LDA predicts that Pt2CoNiGa3Al3 [Pm, No. 6] has a ΔH_f of -0.66 eV atom⁻¹.
PET-MAD-S 1.6 (machine-learned potential) gives ordered RuGe0.5Si0.5 [P2_1, No. 4] a ΔH_f of -0.45 eV atom⁻¹.
MACE-MPA-0 (machine-learned potential) predicts that MgScPtSi [P6_3mc, No. 186] has a ΔH_f of -0.76 eV atom⁻¹.
SevenNet-0 (machine-learned potential) predicts that Ga2BAl3As6 [P31m, No. 157] has a ΔH_f of -0.30 eV atom⁻¹.